According to harmonic transition-state theory on RPBE//rev-vdW-DF2, the reaction CH2CCHCCH* + O* → CHCCHCCH* + OH* on Mo(110) has a log10 of the forward rate constant in s⁻¹ (200 °C, per site at unit coverages) of -0.6, a log10 of the forward rate constant in s⁻¹ (300 °C, per site at unit coverages) of 1.8, a log10 of the forward rate constant in s⁻¹ (400 °C, per site at unit coverages) of 3.5 and a log10 of the backward rate constant in s⁻¹ (300 °C, per site at unit coverages) of 5.5.
At the r²SCAN+rVV10 level, adsorption of PH₃ on Ta-terminated θ-TaN(0001) (bare) (coverage 1.12 per nm², intact) (remark: partly dissociated, with a bond stretched by over 18%; the surface is metastable, as it has a lower form; at best metastable, as a reacted form is lower in r2SCAN+rVV10) shows a net Bader charge on the adsorbate of -1.03 e and a work function change on adsorption of -0.55 eV.
According to PBEsol on r²SCAN geometries, Cu diffusing by the vacancy mechanism in dititanium nitride (P4₂/mnm, No. 136) (on Ti's site, paired with a vacancy of Ti) (remark: not checked against measurements; activation energies built on it missed their lab check) has a migration barrier (in all three dimensions) of 2.32 eV and a top of the highest hop in which the guest moves (above the lowest guest-vacancy pair) of 0.67 eV.
At the RPBE//rev-vdW-DF2 level, SiBr4 adsorbed on Si-terminated C49-TiSi2(021) (axes a < c < b) (remark: the same calculation in rev-vdW-DF2 missed its lab check) shows an adsorption energy (negative if bound) of 0.22 eV and a formation energy (against HBr(g), SiH4(g) and H2(g)) of -2.41 eV.
At the ωB97X-D3(BJ) level, the product complex of the gas-phase ligand exchange Zn(C2H5)2 + AlI3 → Zn(C2H5)I + Al(C2H5)I2 (singlet) shows a Al-C distance (bond that the reaction forms) of 1.93 Å and a Al-C Mayer bond order (bond that the reaction forms) of 1.11.
At the ωB97M-V//PBE0-D3(BJ) level, the gas-phase reaction Mo(NEtMe)6 → Mo(NEtMe)5 + NEtMe (remark: not checked against measurements; the functionals disagree widely) shows a bond dissociation enthalpy at 298 K of 108.9 kJ/mol, a Gibbs energy of reaction at 298 K and 1 bar of 33 kJ/mol, a Gibbs energy of reaction at 500 K and 1 bar of -17 kJ/mol and a Gibbs energy of reaction at 700 K and 1 bar of -65 kJ/mol.
At the a mean-field microkinetic model on r²SCAN+rVV10//rev-vdW-DF2 (worse than guessing on published processes) level, thermally driven ALD of Ir on Ir(111) with iridium 2,4-pentanedionate, Ir(C5H7O2)3, followed by O₃ (doses: 10 Pa for 2 s then 100 Pa for 10 s, with 5 s purges, acac: acetylacetonate) (remark: this model missed its lab check; the model has no sink for the precursor's carbon, so any that stays limits growth; saturation is unsure, as dense layers rebuild the surface; no growth of Ir, with solid IrO2 favoured; that may be false, as this functional puts deposition too far uphill) shows a net Ir growth per cycle (100 °C) of 0.00 atoms/nm².
At the scalar-relativistic ωB97M-V level, an isolated pair of neutral B and La atoms (lowest electronic state found, relative to the separate atoms) (remark: not checked against measurements) shows an interaction energy (0.15 Å apart) of 9261.6 eV, an interaction energy (0.2 Å apart) of 5347.2 eV, an interaction energy (0.25 Å apart) of 3307.0 eV, an interaction energy (0.3 Å apart) of 2175.3 eV, an interaction energy (0.35 Å apart) of 1511.3 eV and an interaction energy (0.4 Å apart) of 1091.8 eV.
According to ωB97X-D3(BJ), gaseous CuCp(py)⁺ (doublet, cation of: (cyclopentadienyl)(pyridine)copper) has a zero-point energy of 4.741 eV.
At the r2SCAN meta-GGA level, a Ge dangling bond (backed by two Si and one Ge) with added H near the interface of SiO2 on relaxed Si0.25Ge0.75(001) (0.9 Å into the Si0.25Ge0.75 from interface 1) (remark: one site in one model; a lower structure may be missing; the same calculation in HSE06 missed its lab check) shows a passivation reaction energy (negative if exothermic) exchanging atoms with H2 molecules (Fermi level at mid-gap of Si0.25Ge0.75) of -0.73 eV.
According to r²SCAN+rVV10 with HSE06 band edges, the Cl_S defect in 2H-tungsten(IV) sulfide (P6₃/mmc, No. 194) (with the pure elements as reservoirs) (remark: not checked against measurements) has a formation energy with Fermi level in mid gap of 1.17 eV and a most stable charge with Fermi level in mid gap of 1 e.
According to RPBE on r²SCAN geometries, the Va_Ti× defect in pentatitanium trisilicide (P6₃/mcm, No. 193) (remark: not checked against measurements) has a formation energy (against bulk Ti) of 2.67 eV.
At the PBEsol + Boltzmann transport with a constant mean free path level, Zr3Ga5 (Cmcm) (r2SCAN structure, axes b < a < c) (remark: the same calculation in r2SCAN missed its lab check) shows an ordinary weak-field Hall coefficient at 295 K (negative if electron-like) (field along a) of 8.77 ×10⁻¹⁰ m³/C, an ordinary weak-field Hall coefficient at 295 K (negative if electron-like) (field along b) of 5.49 ×10⁻¹⁰ m³/C, an ordinary weak-field Hall coefficient at 295 K (negative if electron-like) (field along c) of 4.21 ×10⁻¹⁰ m³/C and an ordinary weak-field Hall coefficient at 295 K (negative if electron-like) (averaged over directions) of 6.15 ×10⁻¹⁰ m³/C.
At the optB88-vdW//PBE0-D3(BJ) level, the gas-phase reaction Al(N(CH3)2)2(acac) → Al(CH3C(O)CHC(CH2)O)(N(CH3)2) + HN(CH3)2 (acac: acetylacetonate) (remark: the same calculation in ωB97M-V missed its lab check on main-group barriers; the saddle lies below the separated products) shows an activation enthalpy at 298 K (one step) of 109.3 kJ/mol.
According to LAK + Landauer transport, the Σ9 (110) twist grain boundary in bcc Ta (remark: the same calculation in r2SCAN missed its lab check; may include another fault beside the boundary) has a specific resistance of 1.10 fΩ m², a mean electron reflection probability of 64.2 % and a Landauer conductance per area of 0.5833 ×10¹⁵ S/m².
At the RPBE-D3//r²SCAN+rVV10 level, clean GaSb(110) with adsorbed H₂S (coverage 0.63 per nm², intact) (remark: the same calculation in r2SCAN+rVV10 missed its lab check) shows an adsorption energy (negative if bound) of -0.64 eV.
At the PBEsol ΔSCF on r²SCAN+rVV10 geometries level, a Cl atom (bonded to Al of the surface) of reacted SiMeCl3 (split into CH3Cl2Si (on Al and O) and Cl (on Al)) on pristine (0001) facet of α-phase Al₂O₃ (coverage 0.73 per nm²) (remark: its lab check passed, but had no case like this; other products may be lower) shows a core-level Cl 2p3/2 binding energy (from the vacuum level of the adsorbate-free surface, calibrated to one measured line) of 203.10 eV.
At the PBE0-D3(BJ)//ωB97X-D3(BJ) level, the gas-phase ion-pair formation e⁻ + Mo(EtCp)2 → Mo(EtCp)⁺ (rearranged) + EtCp⁻ + e⁻ (remark: not checked against measurements) shows a thermochemical threshold energy at 0 K of 9.33 eV.
According to r2SCAN meta-GGA, an O atom (bonded to 4 Zn; to 5 Zn without the defect; 2.97 Å from the defect) at an O vacancy (charge 0; the missing O was bonded to 4 Zn; nearest metals Zn at 1.5 Å, Zn at 1.7 Å, Zn at 2.0 Å, Zn at 2.1 Å and Zn at 2.8 Å) in gallium zinc oxide (amorphous, 1 Ga per 5 Zn) (remark: not checked against measurements; a learned potential made the glass; with the core hole its sign may differ) has an initial-state O 1s binding-energy shift (relative to its element's mean in the defect-free film) of -0.12 eV and an initial-state O 1s binding-energy shift (relative to the same atom without the defect) of 0.06 eV.
At the r²SCAN+rVV10 level, a surface N atom (bonded to 4 Al; 0.1 Å below the adsorbate-free surface's top heavy atom; one of 2 alike) beside reacted WF6 (split into F4W (on Al and N) and 2 × F (on Al)) on clean (101̄0)-oriented AlN surface (coverage 1.08 per nm²) (remark: other products may be lower) shows a shortest bond length N-Al of 1.85 Å and a longest bond length N-Al of 1.91 Å.
At the ωB97X-D3(BJ) level, gaseous As(SiMe3)Cl2 (name: dichloro(trimethylsilyl)arsine) shows a zero-point energy of 3.140 eV.
At the HSE06 hybrid DFT level, an Al atom (bonded to 4 O at 1.82 to 2.05 Å; 1.8 Å from the defect's centre; 0.1 Å into the amorphous Al2O3 from the interface) at an O vacancy (charge 0; 0.6 Å into the amorphous ZrO2 from the interface) in a stack of amorphous Al₂O₃ with an amorphous ZrO₂ overlayer (remark: one small model of the interface) shows an intrinsic-atomic-orbital (IAO) charge of Al (ground state) of 0.95 e.
At the ωB97M-V//r²SCAN+rVV10 level, the reaction O-H* + Ru(EtCp)2 → O-Ru(EtCp)* + EtCpH (Ru(EtCp)2 = bis(ethylcyclopentadienyl)ruthenium) at a full inhibitor layer of bis(dimethylamino)dimethylsilane (bound by SiMe2(NMe2)2 + H* → SiC4H12N* + C2H7N; 0.7 per nm²) on methylated amorphous SiO2 (a model of SiOCH), with 2.8 Si-CH3 and 1.4 OH per nm² (1.45 nm² cell) (remark: not checked against measurements; one patch of a glass that a learned potential made; the slab may have a lower form) shows a reaction energy (from the separated reactants to the adsorbed products) of 1.08 eV and a reaction energy (from the separated reactants to the separated products) of 2.39 eV.
At the HSE06 on r²SCAN geometries level, a Ga atom (bonded to 4 O; 3.36 Å from the defect) at interstitial H (charge +1; as a hydroxyl; nearest metals Zn at 2.6 Å, Ga at 2.7 Å, Zn at 2.8 Å, Zn at 2.8 Å and In at 2.9 Å) in non-crystalline In–Ga–Zn oxide with [In]:[Ga]:[Zn] = 5:1:6 (remark: such values missed their lab check; a learned potential made the glass) shows a quadrupole coupling C_Q of ⁷¹Ga of -18.0 MHz.